DFT results

crystal & symmetry & case & theory & remark & result \\
\hline
cubic tribarium tungstate & Fm$\bar{3}$m, cubic & - & hybrid DFT (HSE06) & - & calculated VBM–CBM gap 4.12 eV \\
tetragonal ordered Mg$_{0.5}$Cd$_{0.5}$Se & P$\bar{4}$m2, tetragonal & - & derived from AMSET without the carriers' screening of phonons (r2SCAN's bands fitted to HSE06's, with spin-orbit coupling), and from the phonons' Boltzmann equation (r2SCAN+rVV10) & - & figure of merit zT at 600 K and optimal electron doping, with κ$_{l}$ scaled from its 300 K value 0.066 \\
Ag2ZnGeTe4 & I-4 & - & r2SCANh & - & calculated VBM–CBM gap 0.95 eV \\
orthorhombic Hf2 Sn1 & Pnma, orthorhombic & - & r2SCAN+rVV10 & - & bandwidth of hyperbolic dispersion 0.00 eV; chroma √(a*² + b*²) 3; CIELAB L* 77; CIELAB red–green component 0.00; yellowness (b*) 3; lowest plasma energy ħω_p over all polarisations 2.01 eV \\
rhombohedral Cd1 Ni2 O6 Te1 & R3, rhombohedral & - & r2SCAN+U & - & G 63 GPa; E 169 GPa \\
rhombohedral N8 Sc3 Zr5 & R$\bar{3}$m, rhombohedral & (01$\bar{1}$2) surface plane & DFT (r2SCAN) & - & specific surface energy 1.52 J/m² \\
monoclinic Sb1 Se2 & C2/m, monoclinic & - & hybrid DFT (HSE06) & - & net magnetization 0.00 μB per atom \\
Mg2SnSiN4 & I-42m & - & DFT (r2SCAN) & - & incompressibility 164 GPa \\
AlSiP & R3m & - & r2SCAN's bands fitted to HSE06's (with spin-orbit coupling) & - & HSE06+SOC band gap of the bands used 1.72 eV \\
monoclinic Cu2 Sc1 Te4 Y1 & P2/m, monoclinic & - & DFT (r2SCAN) & - & volume 27.3 Å3/atom \\
orthorhombic Ba3 P4 & Fdd2, orthorhombic & - & hybrid DFT (HSE06) & - & calculated VBM–CBM gap 1.09 eV \\
rhombohedral ordered Mg$_{0.8}$Cd$_{0.2}$Te & R3m, rhombohedral & - & DFT (r2SCAN) & - & ΔH$_{f}$ -0.96 eV atom⁻¹ \\
trigonal Ag1 Er1 Te2 & P3m1, trigonal & temperature: 300 & Boltzmann equation in r2SCAN+rVV10 & - & κ$_{l}$,avg (300 K, phonon BTE, r2SCAN) 0.85 W/(m K); vdW-corrected r2SCAN phonon thermal conductivity κ$_{ph}$ in the direction of poorest heat conduction at 300 K 0.63 W/(m K); maximum-to-minimum directional phonon thermal conductivity ratio at 300 K from vdW-corrected r²SCAN 1.53; mean fractional phonon linewidth ⟨Γ/ω⟩ at T = 300 K from vdW-corrected r²SCAN 6.7 %; relative coherence contribution to the lattice thermal conductivity at 300 K (BTE, r2SCAN) 13.00 % \\
triclinic Li1 Na3 O5 W1 & P$\bar{1}$, triclinic & - & DFT (r2SCAN) & - & G 47 GPa; E 114 GPa \\
monoclinic Ca2 Ge2 Ru1 & C2/m, monoclinic & - & phonons alone in r2SCAN, at 300 K & - & electron mean free path λ at 300 K (r2SCAN, with any SOC correction) 4.3 nm; phonon-limited electrical resistivity at 300 K (r2SCAN, including any spin-orbit correction) 62.27 μΩ-cm \\
orthorhombic Ba1 Rh1 Sn4 & Pmma, orthorhombic & (100) surface plane & DFT (r2SCAN) & - & specific surface energy 0.18 J/m² \\
hexagonal Cr3 Si1 Ta2 & P6$_{3}$/mmc, hexagonal & - & DFT (r2SCAN) & - & incompressibility 256 GPa \\
orthorhombic Au3 Bi1 Sr2 & Pmmn, orthorhombic & (120) surface plane & DFT (r2SCAN) & - & specific surface energy 0.59 J/m² \\
hexagonal Fe3 Mn1 Ta2 & P6$_{3}$/mmc, hexagonal & - & DFT (r2SCAN) & - & net magnetization 0.34 μB per atom \\
infinite-layer SrCuO$_{2}$ & P4/mmm, tetragonal & - & r2SCAN+U & - & volume 13.2 Å3/atom \\
Hf2ZrSnN & Cmcm & - & DFT (r2SCAN) & - & G 63 GPa; E 167 GPa \\
orthorhombic Mg2 Sr1 Zn3 & Cmmm, orthorhombic & - & DFT (r2SCAN) & - & net magnetization 0.00 μB per atom \\
ScCo2B2 & I4/mmm & - & r2SCAN, Reuss's bound at 300 K & - & bulk modulus in the Reuss approximation at T = 300 K from the r2SCAN meta-GGA 162.6 GPa \\
NbV3O8 & Amm2 & - & r2SCAN+U & - & G 98 GPa; E 253 GPa \\
tetragonal Sc2 Si1 Te1 & I4$_{1}$/amd, tetragonal & temperature: 300 & hybrid DFT (HSE06) & without scattering by electrons; metallic, and in good metals electrons carry most of the heat; the lattice part leaves out scattering by electrons, so may be too high & κ$_{L}$ along the highest-κ$_{L}$ direction (BTE, HSE06, 300 K) 12.78 W/(m K); Tr(κ$_{L}$)/3 of the isotope-pure crystal at 300 K from the phonon Boltzmann equation with HSE06 11.00 W/(m K); 300 K lattice thermal conductivity (LTC) along a from the Peierls–Boltzmann equation using HSE06 12.78 W/(m K); lattice thermal conductivity along the b axis at 300 K from the Boltzmann transport equation with HSE06 12.78 W/(m K); c-axis κ$_{l}$ at T = 300 K obtained by solving the BTE at the HSE06 level 6.57 W/(m K) \\
cubic La3 O6 Sc1 & Ia$\bar{3}$, cubic & temperature: 300 & Boltzmann equation in PET-MAD, on a structure that the potential relaxed and DFT didn't & - & average phonon thermal conductivity at 300 K from Boltzmann transport with an ML potential 3.12 W/(m K); MLIP-BTE lattice thermal conductivity κ$_{L}$ in the best-conducting direction at 300 K 3.12 W/(m K); MLIP-BTE phonon thermal conductivity at 300 K, minimised over all directions 3.12 W/(m K); max-to-min anisotropy ratio of the phonon thermal conductivity at 300 K from BTE calculations with a machine-learned force field 1.00; mean phonon thermal conductivity κ$_{ph}$ at 300 K for isotopically pure material (Boltzmann transport, machine-learned force field) 3.12 W/(m K); average phonon linewidth-to-frequency ratio at 300 K from the Boltzmann transport equation with a machine-learned interatomic potential 3.71 % \\
Li3MgAu2 & P-3m1 & - & DFT (r2SCAN) & - & crystal density 7.55 g/cm3; ΔE vs. competing phases 6 meV per atom; crystal binding energy relative to isolated atoms 2.69 eV atom⁻¹; N(E$_{F}$) 0.28 per eV per atom \\
trigonal As2 Ca4 O9 & P$\bar{3}$c1, trigonal & - & hybrid DFT (HSE06) & - & κ$_{L}$ along the highest-κ$_{L}$ direction (BTE, HSE06, 300 K) 2.69 W/(m K) \\
orthorhombic Lu2 Pb1 Se4 & Pnma, orthorhombic & - & hybrid DFT (HSE06) & - & calculated VBM–CBM gap 2.37 eV \\
trigonal Bi4 In2 Se9 & P$\bar{3}$c1, trigonal & - & perturbation theory (r2SCAN) & - & optical dielectric constant (AMSET input) 13.8 \\
monoclinic Lu1 O4 W1 & P2/c, monoclinic & - & r2SCANh & - & ΔH$_{f}$ -2.92 eV atom⁻¹ \\
rhombohedral indium gallium zinc oxide & R3m, rhombohedral & - & DFT (r2SCAN) & - & highest principal lattice thermal conductivity (LTC) at 300 K from an r2SCAN phonon BTE calculation 25.26 W/(m K); relative increase in r²SCAN κ$_{lat}$ at T = 300 K on removing phonon-isotope scattering 2.17 % \\